DFT results

At the DFT-r2SCAN level, an O atom (bonded to 2 In and 2 Zn at 1.90 to 2.23 Å) in InGaZnO4 (amorphous, low density, 5.24 g/cm³) (quenched, defect-free, sample ID 5) (remark: such values missed their lab check; a learned potential made the glass) shows an oxygen-17 quadrupolar coupling C_Q of 4.25 MHz and an electric field gradient asymmetry parameter of 0.21.